1. a-SiC:H with 42 at.% H (modeled as Si₄₀C₄₄H₆₀), reaction Si-Si + H2 → Si-H + H-Si of one molecule with one Si-Si bond, at one 2.29 Å bond picked for a low transition state, with the attacked Si bonded to 2 C and 2 Si, and the leaving Si to 1 H, 2 C and 1 Si at angles of 94°, 107° and 116° to the bond: transition-state theory on r2SCAN+rVV10 (remark: not checked against measurements; the glass is a bond-switching model; other bonds change too; no tunnelling or back reaction) log10 of the prefactor in s⁻¹ (including the zero-point term, 900 °C) 11.9
2. OSG network (SiCOH) of composition Si₂₇C₁₈O₄₅H₅₄ with 1.5 silicon atoms per CH3 group, reaction Si-CH3 + HBr → Si-Br + CH4 of one molecule with one Si-CH3 bond, site selected as typical, Si–C distance 1.84 Å, first shell of 3 O and 1 C for the attacked Si, 3 H and 1 Si for the leaving C, Si–C–neighbor angles 110°, 112°, 112°: transition-state theory on r2SCAN+rVV10 (remark: not checked against measurements; the glass is a bond-switching model; no tunnelling or back reaction) log10 of the prefactor in s⁻¹ (including the zero-point term, 900 °C) 12.0
3. hydrogenated a-SiCN containing 39 atom % H (Si₃₆N₂₂C₂₈H₅₄ supercell), reaction Si-N + NH3 → Si-NH2 + H-N of one molecule with one Si-N bond, attack at Si bearing 2 N and 2 C, one 1.72 Å bond chosen as representative, leaving N attached to 3 Si with its other bonds 113° and 121° from it: transition-state theory on r2SCAN+rVV10 (remark: not checked against measurements; the glass is a bond-switching model; the attacked bond doesn't fully break; a higher saddle may lie on the way; no tunnelling or back reaction) log10 of the prefactor in s⁻¹ (including the zero-point term, 900 °C) 9.9